Relaxed structures from a DFT study of interstitial O near the interface of amorphous Al2O3 on amorphous In3GaZn2O8

They can include metastable forms and reference structures, such as a clean host or a free molecule. Learned potentials proposed many of the starting structures, and made any amorphous part.

A periodic cell (Al52Ga10In30O159Zn20, charge -2), relaxed in r2SCAN:
271
Lattice="11 0 0 0 11 0 0 0 26.1985" pbc="T T T"
In 8.486 3.513 0.331
O 7.498 9.474 0.253
In 2.763 3.687 0.421
O 0.14 9.925 0.47
O 5.581 7.147 0.609
Zn 3.462 0.302 0.674
Zn 6.879 0.239 0.763
Ga 5.814 5.239 1.032
O 5.994 3.214 1.115
O 9.281 5.213 1.099
In 3.501 7.397 1.085
In 9.299 8.99 1.125
O 1.331 7.632 1.17
O 3.902 5.186 1.406
In 0.201 5.876 1.403
O 3.242 9.634 1.738
Zn 0.023 2.535 1.802
O 3.3 1.993 1.866
O 9.118 2.321 1.885
Zn 1.325 9.543 2.051
O 5.848 0.093 2.436
O 1.064 4.038 2.387
O 9.332 7.51 2.547
O 0.861 0.815 2.598
O 8.826 10.496 2.62
In 5.348 2.121 2.731
O 6.526 5.621 2.793
Zn 8.465 5.71 2.756
O 3.938 7.244 3.17
Zn 4.094 5.144 3.391
Ga 10.322 0.124 3.463
Ga 2.354 1.559 3.454
In 4.293 9.467 3.537
Zn 8.814 2.768 3.674
O 0.552 6.554 3.698
O 0.221 9.45 3.697
O 7.114 1.946 3.98
O 9.422 4.533 4.122
O 4.669 3.476 4.191
Ga 10.162 7.751 4.194
O 6.137 8.916 4.229
In 7.263 10.688 4.152
O 3.515 0.351 4.284
Zn 2.32 7.131 4.292
In 0.631 4.479 4.389
In 6.399 6.878 4.58
O 10.024 1.469 4.653
O 1.77 2.572 4.901
O 2.672 5.308 4.867
O 8.507 7.12 5.134
O 2.961 8.713 5.247
Zn 1.191 9.49 5.398
In 6.279 2.858 5.645
O 6.806 4.966 5.714
O 8.771 10.134 5.662
Zn 4.286 0.476 6.042
O 6.309 0.467 6.007
O 10.827 8.124 5.982
In 8.922 5.018 6.132
In 3.137 3.856 6.175
O 5.211 6.973 6.338
O 0.098 4.832 6.398
In 9.137 1.021 6.5
Zn 1.153 1.579 6.507
O 4.491 2.351 6.635
O 8.119 2.94 6.774
In 8.839 8.404 6.918
O 1.231 10.651 6.894
Zn 0.379 6.575 7.101
In 3.882 8.259 7.151
Zn 5.847 5.473 7.348
O 10.615 1.901 7.572
O 4.276 10.302 7.643
O 2.102 2.84 7.737
O 9.357 6.433 7.734
O 1.789 7.759 7.91
In 6.408 10.755 8.016
O 4.164 4.713 8.102
O 7.166 8.755 8.12
Ga 0.925 9.467 8.231
O 8.332 0.55 8.412
In 3.974 2.55 8.712
O 10.171 9.171 8.836
O 5.93 1.716 8.915
In 7.773 2.762 8.874
O 6.827 4.806 8.949
In 0.376 3.031 9.089
Zn 8.62 5.593 9.311
O 4.359 8.05 9.298
O 9.445 3.844 9.724
Zn 2.292 7.493 9.842
O 1.781 9.663 9.872
In 3.914 10.123 9.876
O 3.215 1.094 10.014
In 6.556 8.215 10.048
In 4.836 5.183 10.073
In 9.277 0.061 10.169
O 6.026 10.273 10.25
O 10.822 1.379 10.435
O 1.821 3.725 10.41
Ga 10.163 8.045 10.369
O 8.507 7.199 10.464
O 0.536 6.899 10.648
Zn 1.456 0.447 10.685
O 4.629 3.23 10.732
Zn 5.955 1.579 10.914
O 7.953 1.652 10.893
O 3.205 6.281 11.071
O 6.021 6.463 11.197
O 9.846 9.515 11.54
Ga 2.999 2.726 11.572
In 9.274 2.907 11.86
In 1.43 5.287 11.872
O 3.723 9.52 12.004
Zn 7.893 6.342 12.171
O 2.096 1.274 12.341
In 4.485 7.461 12.302
O 10.843 4 12.476
O 7.981 4.494 12.612
O 6.263 8.589 12.618
O 5.277 1.234 12.686
Zn 5.497 10.351 12.764
O 2.901 4.055 12.858
O 10.019 1.378 13.321
Ga 9.914 8.959 13.313
O 8.693 7.553 13.509
Ga 0.839 1.423 13.635
In 2.442 9.457 13.625
O 0.614 8.355 13.704
O 0.922 5.647 14.047
O 3.39 7.516 13.989
Ga 5.881 2.035 14.2
O 5.676 3.882 14.225
Al 10.973 4.203 14.21
Al 7.516 4.186 14.285
Zn 3.835 4.449 14.389
O 7.693 2.388 14.468
In 7.125 8.522 14.562
O 1.291 10.912 14.574
O 6.322 10.456 14.653
O 0.945 2.854 14.766
O 9.388 9.909 14.828
Al 0.748 7.092 14.945
O 9.443 4.461 15.086
In 9.146 1.069 15.234
O 7.267 5.695 15.324
O 3.099 9.398 15.667
O 10.205 7.25 15.847
Al 3.646 7.651 15.84
O 5.232 1.574 15.926
O 4.043 5.782 15.878
Al 8.945 5.99 15.944
O 5.621 7.689 15.905
O 1.927 6.93 16.206
Al 6.121 0.06 16.281
O 3.017 3.547 16.273
Al 9.763 8.95 16.322
Al 1.852 10.509 16.264
Al 5.758 5.862 16.376
Al 1.251 2.652 16.553
O 8.074 8.438 16.608
O 10.393 2.06 16.705
Al 2.356 5.222 16.66
O 7.804 0.389 16.781
O 2.103 1.137 16.83
O 0.634 4.371 16.94
O 0.297 9.709 16.904
Al 4.531 2.875 16.963
O 5.725 4.193 17.199
Al 9.762 3.624 17.311
O 5.486 9.843 17.378
O 8.855 5.194 17.519
Al 6.525 8.281 17.482
O 8.019 2.896 17.771
O 3.867 7.761 17.848
O 6.589 6.428 17.947
Al 7.247 4.463 18.103
O 2.598 10.235 18.153
Al 7.873 1.248 18.331
O 2.536 5.337 18.407
Al 4.097 9.408 18.374
O 4.196 2.061 18.462
Al 0.837 9.63 18.648
Al 2.527 1.128 18.681
O 1.426 2.628 18.651
Al 2.714 6.984 18.944
O 10.191 3.534 19.098
Al 1.093 4.42 19.056
O 1.321 8.012 19.129
O 6.436 0.628 19.163
O 6.817 8.577 19.23
O 10.137 9.12 19.225
O 9.31 0.897 19.3
O 0.812 0.267 19.425
Al 10.862 1.883 19.415
O 0.009 5.798 19.368
Al 7.194 6.842 19.686
O 7.489 4.766 19.844
Al 9.419 5.07 19.909
Al 10.651 7.467 19.891
Al 5.04 1.564 19.997
O 8.906 6.847 20.009
O 4.516 9.377 20.146
Al 9.431 10.377 20.22
Al 6.336 10.011 20.317
O 3.312 0.863 20.35
O 3.428 6.821 20.544
O 1.833 4.385 20.819
O 5.927 6.418 20.86
O 5.937 2.835 20.97
O 0.442 1.978 21.107
O 7.937 10.287 21.062
Al 6.141 4.652 21.331
Al 4.823 7.8 21.308
Al 0.974 0.259 21.369
O 5.505 0.373 21.397
O 2.031 9.804 21.438
O 9.843 4.653 21.562
Al 2.951 5.518 21.629
O 0.155 7.436 21.595
O 10.422 10.439 21.626
Al 3.72 10.53 21.556
O 6.189 8.798 21.94
Al 1.399 3.114 21.986
O 4.398 4.63 22.172
Al 6.555 1.635 22.313
Al 1.682 8.193 22.363
Al 0.118 5.748 22.511
O 3.616 8.357 22.579
O 8.206 2.265 22.689
O 2.873 2.421 22.68
Al 7.558 9.605 22.662
O 7.193 4.851 22.835
O 1.899 6.338 22.789
Al 8.897 4.186 22.991
O 0.986 0.502 23.184
O 0.629 4.054 23.24
Al 10.55 10.115 23.348
O 3.811 0.038 23.36
Al 4.165 3.367 23.427
O 9.033 8.966 23.403
O 6.936 0.048 23.549
O 9.725 5.929 23.648
O 5.598 2.314 23.654
O 0.751 8.851 23.865
Al 2.427 1.073 24.004
O 5.048 6.528 24.059
Al 6.573 5.788 24.239
Al 4.091 7.938 24.212
Al 8.699 1.597 24.273
Al 9.238 7.439 24.341
Al 5.294 10.886 24.317
O 9.481 3.327 24.533
O 9.869 0.268 24.58
O 7.531 7.218 24.767
Al 0.43 3.451 24.929
O 5.267 9.17 24.853
O 2.038 2.571 24.972
O 4.345 3.7 25.178
O 2.758 7.945 25.35
O 2.07 0.121 25.542
Al 5.784 2.633 25.534
O 7.519 1.802 25.629
O 6.817 4.693 25.621
Al 0.969 8.368 25.631
Al 0.325 0.46 25.743
O 5.12 0.836 25.841
O 10.233 7.715 25.767
Al 6.474 8.238 25.771
O 1.016 4.776 25.991
O 10.923 2.1 26.143

A periodic cell (Al52Ga10In30O159Zn20, charge -1, net moment 1 μB), relaxed in r2SCAN:
271
Lattice="11 0 0 0 11 0 0 0 26.1985" pbc="T T T"
O 7.514 9.458 0.249
In 8.392 3.502 0.336
O 0.219 9.93 0.305
In 2.651 3.724 0.578
O 5.547 7.135 0.628
Zn 3.565 0.283 0.74
Zn 6.921 0.243 0.758
Ga 5.779 5.237 1.044
O 6.006 3.21 1.138
O 9.189 5.2 1.069
In 3.467 7.403 1.107
In 9.351 9.034 1.095
O 1.309 7.641 1.17
O 3.885 5.189 1.43
In 0.098 5.928 1.409
Zn 0.069 2.37 1.723
O 9.178 2.25 1.769
O 3.269 9.612 1.754
O 3.309 1.985 1.887
Zn 1.334 9.651 1.975
O 1.07 3.929 2.313
O 5.872 0.092 2.407
O 9.415 7.47 2.459
O 0.892 0.73 2.619
O 8.86 10.479 2.605
In 5.358 2.104 2.748
O 6.505 5.62 2.795
Zn 8.441 5.707 2.767
O 3.943 7.228 3.182
Zn 4.152 5.153 3.423
Ga 10.335 0.051 3.529
Ga 2.374 1.52 3.471
Zn 8.863 2.721 3.574
O 0.567 6.479 3.645
In 4.284 9.423 3.573
O 0.25 9.392 3.661
O 7.159 1.942 3.949
O 9.44 4.49 4.062
Ga 10.198 7.707 4.143
In 7.273 10.683 4.135
O 4.708 3.469 4.194
O 6.151 8.913 4.233
O 3.567 0.339 4.284
In 0.656 4.41 4.337
Zn 2.315 7.091 4.29
O 10.051 1.472 4.624
In 6.411 6.877 4.594
O 2.678 5.266 4.841
O 1.791 2.544 4.899
O 8.536 7.105 5.056
O 2.955 8.681 5.24
Zn 1.191 9.459 5.389
In 6.312 2.857 5.625
O 8.84 10.138 5.597
O 6.84 4.971 5.703
O 10.85 8.075 5.932
Zn 4.324 0.485 6.047
O 6.356 0.474 5.995
In 8.958 4.983 6.091
In 3.147 3.856 6.194
O 0.121 4.813 6.341
O 5.185 6.934 6.315
In 9.155 1.024 6.481
Zn 1.179 1.56 6.518
O 4.524 2.358 6.63
O 8.138 2.936 6.758
In 8.878 8.392 6.868
O 1.217 10.631 6.873
Zn 0.399 6.545 7.083
In 3.888 8.246 7.144
Zn 5.863 5.457 7.34
O 10.627 1.923 7.544
O 4.3 10.293 7.624
O 2.124 2.817 7.74
O 9.371 6.411 7.686
O 1.793 7.743 7.894
O 7.178 8.732 8.031
In 6.432 10.746 8.008
O 4.172 4.706 8.098
Ga 0.938 9.455 8.226
O 8.357 0.541 8.394
In 3.998 2.541 8.713
O 10.182 9.151 8.807
O 5.949 1.703 8.921
In 7.785 2.758 8.859
O 6.836 4.805 8.94
In 0.389 3.013 9.093
Zn 8.642 5.585 9.278
O 4.37 8.034 9.269
O 9.456 3.836 9.71
Zn 2.294 7.494 9.834
O 1.809 9.651 9.855
In 3.946 10.114 9.872
O 3.246 1.081 10.017
In 6.567 8.175 9.958
In 4.836 5.192 10.07
In 9.282 0.063 10.168
O 6.066 10.222 10.208
O 10.849 1.354 10.411
O 1.837 3.728 10.4
O 8.512 7.192 10.43
Ga 10.166 8.042 10.351
O 0.539 6.897 10.634
Zn 1.486 0.433 10.68
O 4.638 3.238 10.731
Zn 5.967 1.614 10.922
O 7.963 1.656 10.882
O 3.213 6.297 11.072
O 6.022 6.487 11.177
O 9.854 9.511 11.523
Ga 3.006 2.735 11.572
In 9.258 2.932 11.854
In 1.437 5.297 11.857
O 3.73 9.539 12.006
Zn 7.887 6.371 12.156
O 2.101 1.282 12.338
In 4.489 7.482 12.304
O 10.847 4.011 12.447
O 7.967 4.515 12.594
O 5.297 1.239 12.685
O 6.254 8.588 12.661
Zn 5.511 10.356 12.783
O 2.901 4.065 12.855
O 10.014 1.396 13.305
Ga 9.917 8.968 13.302
O 8.699 7.565 13.501
Ga 0.833 1.442 13.62
In 2.449 9.487 13.638
O 0.62 8.382 13.712
O 0.92 5.665 14.035
O 3.391 7.548 13.999
Ga 5.886 2.057 14.197
O 5.678 3.904 14.225
Al 10.963 4.226 14.177
Al 7.523 4.214 14.276
Zn 3.839 4.478 14.379
O 7.697 2.414 14.465
In 7.133 8.531 14.574
O 1.29 10.945 14.584
O 6.342 10.476 14.665
O 0.932 2.88 14.752
O 9.393 9.924 14.82
Al 0.747 7.106 14.941
O 9.437 4.498 15.041
In 9.14 1.083 15.22
O 7.269 5.717 15.332
O 3.071 9.415 15.7
O 10.202 7.269 15.849
Al 3.636 7.668 15.847
O 5.235 1.593 15.922
O 4.039 5.796 15.884
Al 8.957 5.993 15.94
O 5.613 7.709 15.921
O 1.917 6.931 16.214
Al 6.131 0.084 16.287
O 3.005 3.556 16.274
Al 9.759 8.972 16.317
Al 1.823 10.537 16.278
Al 5.758 5.881 16.375
Al 1.228 2.664 16.526
O 8.07 8.475 16.62
O 10.381 2.078 16.692
Al 2.36 5.228 16.669
O 7.816 0.411 16.791
O 2.07 1.161 16.863
O 0.274 9.742 16.94
Al 4.529 2.893 16.952
O 0.632 4.36 16.993
O 5.725 4.209 17.2
Al 9.761 3.612 17.361
O 5.476 9.873 17.384
O 8.868 5.195 17.519
Al 6.516 8.305 17.482
O 8.022 2.912 17.803
O 6.596 6.445 17.948
O 3.846 7.79 17.852
Al 7.247 4.485 18.101
O 2.575 10.279 18.198
Al 7.893 1.26 18.343
O 2.532 5.351 18.419
Al 4.076 9.44 18.362
O 4.197 2.073 18.45
Al 2.525 1.161 18.712
O 1.417 2.624 18.743
Al 0.817 9.67 18.687
Al 2.688 7.008 18.933
O 10.19 3.538 19.145
Al 1.091 4.426 19.061
O 6.446 0.645 19.163
O 1.308 8.047 19.162
O 6.793 8.596 19.235
O 10.129 9.145 19.276
O 9.306 0.93 19.361
O 0.018 5.811 19.414
O 0.782 0.266 19.545
Al 10.874 1.894 19.513
Al 7.187 6.865 19.68
O 7.48 4.792 19.847
Al 9.415 5.086 19.923
Al 10.64 7.488 19.91
Al 5.053 1.598 19.975
O 8.9 6.861 20.011
O 4.491 9.423 20.146
Al 6.333 10.044 20.296
Al 9.442 10.404 20.265
O 3.331 0.931 20.38
O 3.407 6.846 20.531
O 1.844 4.379 20.838
O 5.915 6.455 20.857
O 5.921 2.877 20.955
O 7.933 10.258 21.075
O 0.432 1.977 21.234
Al 6.139 4.69 21.304
Al 4.787 7.827 21.288
O 5.532 0.415 21.39
Al 0.923 0.272 21.539
Al 3.739 10.584 21.536
O 9.827 4.662 21.58
Al 2.934 5.551 21.62
O 0.114 7.482 21.629
O 2.033 9.881 21.555
O 10.38 10.451 21.733
Al 1.411 3.15 22.029
O 6.117 8.833 21.956
O 4.385 4.662 22.157
Al 6.526 1.701 22.293
Al 1.673 8.21 22.39
Al 0.083 5.77 22.513
O 3.587 8.321 22.593
O 8.191 2.283 22.677
Al 7.492 9.598 22.659
O 2.863 2.477 22.824
O 7.18 4.865 22.819
O 1.863 6.348 22.779
Al 8.866 4.15 22.987
O 3.881 0.059 23.334
O 0.625 4.092 23.259
O 0.979 0.56 23.418
Al 4.2 3.451 23.444
O 8.904 8.835 23.411
Al 10.344 9.917 23.384
O 6.96 0.072 23.57
O 5.628 2.417 23.657
O 9.704 5.875 23.686
O 0.699 8.846 23.881
Al 2.554 1.079 24.033
O 4.99 6.464 24.082
Al 8.606 1.513 24.244
Al 6.526 5.755 24.229
Al 4.079 7.904 24.219
Al 5.321 10.844 24.34
Al 9.171 7.341 24.405
O 9.767 0.183 24.538
O 9.453 3.286 24.554
O 7.486 7.13 24.848
O 5.283 9.129 24.847
Al 0.308 3.546 24.914
O 1.922 2.584 25.054
O 4.186 3.588 25.227
O 2.741 7.937 25.347
Al 0.459 0.378 25.384
Al 5.748 2.65 25.548
O 2.253 0.166 25.554
O 7.494 1.786 25.634
O 6.687 4.604 25.57
Al 0.958 8.339 25.641
O 5.146 0.832 25.822
O 10.211 7.684 25.774
Al 6.468 8.216 25.819
O 0.115 2.009 26.016
O 0.93 4.807 26.007

A periodic cell (Al52Ga10In30O159Zn20, charge -1, net moment 1 μB), relaxed in r2SCAN:
271
Lattice="11 0 0 0 11 0 0 0 26.1985" pbc="T T T"
In 8.232 3.488 0.336
O 7.54 9.379 0.264
O 0.245 9.993 0.255
In 2.637 3.708 0.497
O 5.478 7.119 0.604
Zn 3.576 0.263 0.779
Zn 6.974 0.123 0.882
O 5.828 3.098 1.014
O 9.252 5.124 1.022
Ga 5.698 5.235 1.012
In 3.429 7.396 1.129
In 9.404 9.034 1.079
O 1.285 7.67 1.172
In 0.123 5.919 1.431
O 3.834 5.145 1.459
Zn 0.092 2.385 1.56
O 9.208 2.228 1.662
O 3.253 9.586 1.782
O 3.284 1.943 1.94
Zn 1.319 9.698 1.952
O 1.056 3.938 2.27
O 9.416 7.448 2.425
O 5.827 0.052 2.484
O 0.842 0.754 2.563
O 8.806 10.492 2.553
In 5.319 2.088 2.747
O 6.508 5.559 2.732
Zn 8.44 5.683 2.682
O 3.947 7.193 3.197
Zn 4.091 5.107 3.422
Ga 10.295 0.071 3.469
Ga 2.324 1.492 3.479
Zn 8.869 2.703 3.48
O 0.56 6.47 3.637
O 0.205 9.411 3.631
In 4.269 9.407 3.598
O 7.152 1.955 3.897
O 9.423 4.471 4.014
Ga 10.178 7.692 4.121
O 4.695 3.451 4.201
O 6.139 8.876 4.246
In 7.246 10.664 4.156
O 3.464 0.282 4.329
In 0.631 4.38 4.309
Zn 2.306 7.067 4.302
O 10.009 1.467 4.588
In 6.38 6.829 4.553
O 2.642 5.236 4.84
O 1.755 2.53 4.9
O 8.516 7.089 5.023
O 2.923 8.655 5.245
Zn 1.167 9.464 5.356
In 6.305 2.837 5.603
O 8.808 10.135 5.592
O 6.822 4.955 5.679
O 10.827 8.072 5.906
O 6.322 0.483 5.975
In 8.94 4.971 6.048
Zn 4.283 0.483 6.054
In 3.126 3.843 6.201
O 0.094 4.808 6.308
O 5.157 6.904 6.292
In 9.155 1.023 6.464
Zn 1.175 1.542 6.528
O 4.511 2.353 6.632
O 8.122 2.926 6.742
In 8.851 8.373 6.838
O 1.187 10.615 6.859
Zn 0.375 6.537 7.057
In 3.876 8.226 7.135
Zn 5.85 5.441 7.324
O 10.614 1.929 7.534
O 4.291 10.276 7.618
O 2.113 2.801 7.747
O 9.348 6.4 7.658
O 1.77 7.725 7.885
O 7.156 8.724 8.003
In 6.421 10.743 7.994
O 4.158 4.696 8.098
Ga 0.923 9.438 8.215
O 8.346 0.535 8.375
In 3.992 2.535 8.717
In 7.778 2.751 8.846
O 10.168 9.145 8.804
O 5.942 1.694 8.92
O 6.824 4.8 8.927
In 0.379 3.003 9.097
Zn 8.633 5.579 9.258
O 4.357 8.016 9.255
O 9.446 3.83 9.703
Zn 2.278 7.485 9.826
O 1.803 9.642 9.841
In 6.556 8.158 9.929
In 3.941 10.099 9.866
O 3.247 1.069 10.017
In 4.825 5.191 10.066
In 9.277 0.053 10.15
O 6.061 10.202 10.194
Ga 10.155 8.037 10.348
O 10.848 1.338 10.399
O 1.833 3.722 10.399
O 8.501 7.185 10.415
O 0.527 6.891 10.631
Zn 1.486 0.423 10.678
O 4.633 3.236 10.732
Zn 5.964 1.611 10.921
O 7.961 1.648 10.872
O 3.203 6.297 11.072
O 6.011 6.491 11.17
O 9.848 9.508 11.519
Ga 3.001 2.734 11.577
In 9.244 2.929 11.852
In 1.431 5.294 11.853
O 3.721 9.538 12.007
Zn 7.877 6.375 12.149
O 2.094 1.28 12.337
In 4.478 7.481 12.307
O 10.843 4 12.437
O 7.953 4.516 12.584
O 5.299 1.236 12.687
O 6.238 8.582 12.68
Zn 5.507 10.353 12.791
O 2.899 4.066 12.859
O 10.01 1.399 13.309
Ga 9.915 8.97 13.301
O 8.694 7.569 13.495
Ga 0.829 1.444 13.622
In 2.448 9.493 13.65
O 0.62 8.389 13.718
O 0.91 5.669 14.023
O 3.387 7.551 14.009
Ga 5.883 2.06 14.201
O 5.673 3.907 14.227
Al 10.957 4.226 14.165
Al 7.522 4.22 14.272
Zn 3.834 4.483 14.386
O 7.694 2.419 14.466
In 7.13 8.531 14.581
O 1.293 10.955 14.598
O 6.349 10.482 14.673
O 0.929 2.886 14.752
O 9.4 9.929 14.822
Al 0.748 7.105 14.94
O 9.428 4.51 15.013
In 9.137 1.087 15.223
O 7.265 5.722 15.332
O 3.06 9.415 15.715
O 10.201 7.271 15.846
O 5.236 1.597 15.928
O 4.038 5.796 15.899
Al 8.958 5.989 15.932
Al 3.632 7.668 15.858
O 5.61 7.712 15.931
O 1.911 6.923 16.221
Al 6.137 0.09 16.295
O 3.003 3.556 16.287
Al 9.763 8.975 16.316
Al 1.816 10.542 16.295
Al 5.759 5.883 16.382
Al 1.223 2.667 16.524
O 8.072 8.484 16.624
O 10.378 2.085 16.695
Al 2.356 5.225 16.691
O 7.822 0.418 16.803
O 2.056 1.166 16.888
Al 4.53 2.893 16.962
O 0.63 4.357 17.01
O 0.271 9.743 16.963
O 5.728 4.21 17.209
Al 9.767 3.61 17.391
O 5.477 9.88 17.389
O 8.87 5.19 17.511
Al 6.519 8.313 17.485
O 8.027 2.912 17.828
O 3.843 7.797 17.862
O 6.602 6.449 17.952
Al 7.252 4.487 18.107
O 2.579 10.286 18.221
Al 7.906 1.258 18.36
O 2.525 5.353 18.444
Al 4.082 9.447 18.374
O 4.2 2.069 18.461
Al 2.521 1.166 18.74
Al 0.824 9.681 18.716
O 1.423 2.633 18.783
Al 2.689 7.014 18.944
Al 1.085 4.427 19.095
O 6.455 0.643 19.174
O 10.193 3.545 19.172
O 1.31 8.05 19.182
O 6.796 8.604 19.238
O 10.147 9.161 19.327
O 9.316 0.944 19.39
O 0.012 5.816 19.442
Al 10.886 1.901 19.548
O 0.789 0.276 19.576
Al 7.192 6.876 19.68
O 7.481 4.801 19.854
Al 10.64 7.496 19.932
Al 5.064 1.603 19.983
Al 9.41 5.09 19.953
O 8.9 6.867 20.031
O 4.503 9.44 20.159
Al 6.354 10.057 20.302
Al 9.492 10.435 20.311
O 3.347 0.946 20.411
O 3.411 6.856 20.539
O 1.795 4.387 20.887
O 5.929 6.478 20.864
O 5.925 2.892 20.957
O 7.966 10.232 21.076
O 0.419 1.987 21.27
Al 6.114 4.711 21.302
Al 4.792 7.827 21.311
O 5.565 0.439 21.411
Al 3.757 10.581 21.547
Al 0.962 0.31 21.629
O 9.814 4.654 21.615
Al 2.931 5.551 21.615
O 2.044 9.9 21.578
O 0.103 7.489 21.656
O 10.407 10.497 21.807
O 6.111 8.862 21.968
Al 1.399 3.14 22.087
O 4.382 4.643 22.074
Al 6.461 1.773 22.32
Al 1.675 8.222 22.393
Al 0.093 5.763 22.526
O 3.578 8.328 22.6
Al 7.519 9.576 22.645
O 8.15 2.266 22.7
O 7.173 4.845 22.826
O 1.864 6.352 22.782
O 2.84 2.537 22.906
Al 8.821 4.089 22.982
O 3.983 0.035 23.343
O 0.615 4.067 23.322
O 8.908 8.811 23.428
Al 10.323 9.886 23.426
O 1.145 0.68 23.462
Al 4.145 3.565 23.497
O 7.023 0.039 23.609
O 5.594 2.504 23.734
O 9.754 5.843 23.745
O 5.029 6.462 23.927
O 0.725 8.885 23.881
Al 2.791 1.136 24.114
Al 8.503 1.413 24.248
Al 6.53 5.73 24.239
Al 4.059 7.836 24.209
Al 5.391 10.66 24.333
Al 9.178 7.312 24.424
O 9.831 0.241 24.525
O 9.35 3.293 24.598
O 7.496 7.107 24.837
O 5.318 8.99 24.804
Al 0.084 3.738 24.945
O 3.884 4.57 24.919
Al 0.559 0.485 25.285
O 3.686 2.397 25.337
O 2.741 7.923 25.351
O 2.307 0.214 25.573
Al 5.58 2.271 25.587
Al 0.973 8.373 25.637
O 7.441 1.709 25.657
O 6.692 4.722 25.668
O 0.537 2.219 25.816
O 10.232 7.711 25.758
Al 6.483 8.154 25.837
O 5.268 0.488 25.892
O 0.971 4.858 25.97
